DFT results

| Crystal | System | Functional | Remark | Arrhenius activation energy of the reaction from the adsorbed state at 250 °C [eV] | log k (base 10, k in s⁻¹) for the surface reaction from the adsorbed state at 250 °C | log10 of the reactive sticking coefficient at 250 °C |
|---|---|---|---|---|---|---|
| amorphous SiO₂ with 4.1 OH/nm² | reaction [C6H4N3]* + Ru(tmm)(CO)3 → [C6H4N3]Ru(tmm)(CO)2* + CO (Ru(tmm)(CO)3 = tricarbonyl(trimethylenemethane)ruthenium) at a full inhibitor layer of benzotriazole (bound by benzotriazole + OH* → C6H4N3* + H2O; 2.1 per nm²), lateral cell area 1.45 nm², under 10 Pa of gas | transition-state theory on optB88-vdW//r2SCAN+rVV10 | not checked against measurements; from a constrained structure, not a true saddle; one patch of a glass that a learned potential made; the slab has a lower form; the true top may be higher; with estimated vibrations | 1.14 | 0.9 | -7.6 |